Calculated properties

| crystal | space group | method | remark | hole eff. mass (directional harmonic avg.) [m_e] |
|---|---|---|---|---|
| K$_2$H$_2$S | C2/c | r2SCAN+SOC | doubtful | 3.534 |
| Ga$_4$GeO$_4$ | I$\bar{4}$ | r2SCAN meta-GGA | - | 2.257 |
| KInO$_2$ | P$\bar{3}$m1 | MS2 | doubtful | 1.509 |
| YTaO$_4$ (yttrium tantalate) | P4/nbm | LAK | doubtful | 6.739 |